DFT results

1. InGaZnO4 (amorphous, low density, 4.75 g/cm³), O atom (bonded to 2 In and 1 Zn; 3.01 Å from the defect) at an O vacancy (charge +2; the missing O was bonded to 1 In and 2 Zn; nearest metals In at 2.3 Å, Zn at 2.5 Å, Zn at 2.8 Å, Ga at 3.2 Å and Ga at 3.4 Å): r²SCAN (remark: such values missed their lab check; a learned potential made the glass) quadrupole coupling C_Q of ¹⁷O -4.46 MHz, field-gradient asymmetry η 0.69